Formula & Space group & Functional & ΔE_mix vs. P-3m1 Ba3Au2Zn2As4 and P-3m1 Sr3Au2Zn2As4 [meV atom⁻¹] \\
\hline
Ba2SrAu2Zn2As4 & C2/m & DFT-PBEsol & 4.741 \\